DFT results

ordered Hf₀.₂₅Zr₀.₅Ti₀.₂₅O₂ (space group No. 6), uniaxial strain ε = +1% along [001] by PBEsol → orientationally averaged effective hole mass (harmonic average) 2.696 mₑ, energy difference ΔE with respect to the unstrained lattice 0.232 meV atom⁻¹, uniaxial stress σ (positive in tension) 0.408 GPa
KO₄SrV (space group No. 62) by PBEsol → orientationally averaged effective hole mass (harmonic average) 2.224 mₑ
beta-N₄Si₃, at a pressure of 15 GPa by WC → orientationally averaged effective hole mass (harmonic average) 0.975 mₑ
BaGeO₂, nanosheet, with the lattice vectors of PbGeO₂ by WC → orientationally averaged effective hole mass (harmonic average) 1.817 mₑ